Relaxed structures from a DFT study of the reaction SiH2Cl2* → SiHCl2* + H* on Si-terminated TaSi2(10-12) precovered with 17.7 Ta per nm²

They can include metastable forms and reference structures, such as a clean host or a free molecule. Learned potentials proposed many of the starting structures, and made any amorphous part.

A slab (Si60Ta54), relaxed in rev-vdW-DF2 with the first 45 atoms held:
114
Lattice="14.3049 0 0 -4.6427 10.6756 0 0 0 27.5" pbc="T T F"
Si 10.787 1.638 6
Si 6.519 2.264 6.038
Si -0.298 5.197 6
Si 9.74 5.822 6.038
Si 2.923 8.755 6
Si -1.344 9.381 6.038
Si 13.721 0.529 6.488
Si 2.636 4.087 6.488
Si 5.857 7.646 6.488
Ta 8.317 0.564 6.88
Si 4.068 1.101 6.86
Ta 11.538 4.123 6.88
Si 7.289 4.66 6.86
Ta 0.454 7.681 6.88
Si 10.509 8.218 6.86
Ta 0.257 3.004 7.31
Ta 3.478 6.563 7.31
Ta 6.698 10.121 7.31
Ta 1.67 0.107 7.74
Ta 4.891 3.665 7.74
Ta 8.112 7.224 7.74
Si 9.069 3.049 7.759
Si -2.015 6.607 7.759
Si 1.205 10.166 7.759
Si 12.182 1.921 8.132
Si 1.098 5.48 8.132
Si 4.319 9.038 8.132
Si 6.761 2.045 8.581
Si 2.493 2.671 8.62
Si 9.981 5.604 8.581
Si 5.714 6.229 8.62
Si -1.103 9.162 8.581
Si 8.935 9.788 8.62
Si 9.695 0.936 9.069
Si -1.389 4.494 9.069
Si 1.831 8.053 9.069
Si 0.042 1.508 9.442
Si 3.263 5.067 9.442
Si 6.483 8.625 9.442
Ta 4.291 0.971 9.461
Ta 7.512 4.53 9.461
Ta 10.733 8.088 9.461
Ta 10.536 3.411 9.891
Ta -0.548 6.97 9.891
Ta 2.672 10.528 9.891
Ta 0.859 4.047 10.335
Ta 4.092 7.623 10.328
Ta 11.95 0.483 10.361
Si 5.026 3.442 10.363
Si 8.251 7.005 10.351
Si -2.834 10.565 10.355
Si 8.144 2.33 10.708
Si 11.377 5.882 10.684
Si 0.298 9.453 10.692
Si 1.721 6.594 11.143
Si 2.73 2.439 11.219
Si 12.806 2.995 11.208
Si 5.95 5.996 11.176
Si 9.193 9.548 11.198
Si 4.913 10.157 11.2
Si 5.661 1.309 11.649
Si 8.909 4.845 11.613
Si -2.165 8.39 11.616
Si 10.271 1.952 12.033
Si -0.813 5.516 12.015
Si 2.434 9.059 12.006
Ta 3.486 4.916 12.097
Ta 6.713 8.466 12.088
Ta 0.314 1.357 12.179
Ta 3.344 0.179 12.431
Ta 6.561 3.784 12.412
Ta 9.796 7.299 12.411
Ta 7.928 0.893 12.828
Ta 11.188 4.418 12.784
Ta 0.12 7.941 12.754
Si 1.035 3.994 12.934
Si 4.189 7.381 12.949
Si 12.025 0.304 12.996
Si 6.831 6.223 13.509
Si -4.185 9.71 13.529
Si 3.283 2.713 13.707
Si 1.966 6.568 13.779
Si 5.004 9.988 13.797
Si 12.795 2.809 13.851
Ta 8.906 4.841 14.24
Ta 5.483 1.408 14.289
Ta -2.113 8.31 14.254
Ta -0.679 5.43 14.545
Ta 2.572 9.089 14.548
Ta 10.35 1.872 14.578
Si -0.081 9.761 14.574
Si 7.558 2.808 14.652
Si 10.91 6.26 14.665
Ta 5.047 4.487 14.799
Ta 8.445 7.863 14.83
Ta 2.196 0.489 14.938
Ta 13.443 0.627 15.092
Ta 5.49 7.819 15.112
Ta 0.638 2.788 15.164
Ta 2.297 4.676 15.299
Ta 6.683 10.038 15.742
Ta 8.215 0.639 15.904
Ta 11.514 4.082 15.912
Ta 0.527 7.598 15.923
Ta 3.344 6.845 16.147
Ta 7.109 5.594 16.188
Ta 3.753 2.249 16.329
Ta -3.905 9.037 16.256
Ta 8.997 3.336 16.728
Ta 1.098 10.579 16.688
Ta -1.976 6.771 16.754
Ta 6.292 2.709 16.912
Ta 9.633 6.088 16.926
Ta -1.383 9.485 16.963
